First-principles data

compound; system; theory; remark; result
amorphous HfO2/monolayer WSe2 stack; "O atom (bonded to 3 Hf at 2.02 to 2.11 Å; 2.7 Å from the defect's centre; 4.5 Å into the amorphous HfO2 from the other interface) at interstitial H (charge +1; 6.7 Å into the amorphous HfO2 from the interface) in a stack"; r2SCAN ΔSCF on HSE06+D3(BJ) geometries; "atoms' shifts narrowly missed their lab check; one small model of the interface; includes a wider rearrangement of the stack"; XPS binding-energy shift of O 1s from the same atom's defect-free value 0.51 eV
amorphous SiO2 on amorphous InGaZnO4; "added O atom (bonded to 2 Si at 1.59 to 1.73 Å with an angle of 148°; 1.6 Å into the amorphous SiO2 from the interface) at interstitial O (charge -2; 1.6 Å into the amorphous SiO2 from the interface) in a stack"; HSE06 ΔSCF; "atoms' shifts narrowly missed their lab check; one small model of the interface; includes a wider rearrangement of the stack; atoms move off their sites; includes this model's interface dipole"; O 1s core-level shift with respect to the mean binding energy in the interior of a-InGaZnO4 without the defect -0.19 eV